{"compound": "Sn2IrMg", "space_group": "Cmcm", "system": "+1.5% [001] uniaxial strain", "method": "r²SCAN", "N(E) within ~0.2 eV of EF [states/eV per atom]": 0.257, "strain energy [meV per atom]": 1.712, "longitudinal stress in uniaxial tension (+) or compression (−) [GPa]": 1.900}
{"compound": "Cd7STe6", "space_group": "I-4m2", "method": "PET-OMat-S (machine-learned potential)", "volume [Å^3/atom]": 35}
{"compound": "PrRhNiSnSb", "space_group": "P4/nmm", "method": "PBEsol+DMFT", "largest long-lived d-shell local moment in the paramagnetic state [μB]": 0.117, "largest equal-time local magnetic moment of any d shell [μB]": 1.174, "mass enhancement m*/m": 1.124}
{"compound": "tantalum ditelluride (TaTe2)", "space_group": "Pa-3", "method": "PBEsol", "N(E) within ~0.4 eV of EF [states/eV per atom]": 1.233}
{"compound": "HfNb2Si3Ge3", "space_group": "C2", "method": "rev-vdW-DF2", "calculated band gap [eV]": 0.0}
{"compound": "Cu5W", "space_group": "P-62m", "method": "r²SCAN", "D_calc [g cm⁻³]": 11.29, "average nearest-neighbour interatomic distance [angstrom]": 2.572, "lattice parameter a [angstrom]": 4.467, "lattice constant c [angstrom]": 4.267, "avg. NN distance at the Cu site (12 neighbors) [angstrom]": 2.589}
{"compound": "Li4Rb3KTe4", "space_group": "I4mm", "system": "biaxial ε∥ = -1.5%, (001) plane", "method": "HSE06", "volume [Å^3/atom]": 31}
{"compound": "Ag2TeCl6", "space_group": "R-3", "system": "R-3 ordering, 67% unlike pairs", "method": "PET-OMAD-S+D3(BJ) (machine-learned potential)", "volume [Å^3/atom]": 23}
{"compound": "Sc2Sn3N4", "space_group": "P-3m1", "method": "rSCAN", "volume [Å^3/atom]": 15}
{"compound": "Ag2Au3Co3", "space_group": "Pm", "method": "MACE-MPA-0 (machine-learned potential)", "maximum phonon frequency at Γ (simulation cell) [1/cm]": 181.8}
{"compound": "Mg2Cd2S3Se", "space_group": "Cmm2", "method": "PBEsol", "bulk elastic modulus [GPa]": 57}
{"compound": "Al5N3PAs", "space_group": "Imm2", "system": "+1% biaxial strain in the (010) plane", "method": "PBEsol+D3(BJ)", "N(E) within ~0.2 eV of EF [states/eV per atom]": 0.046}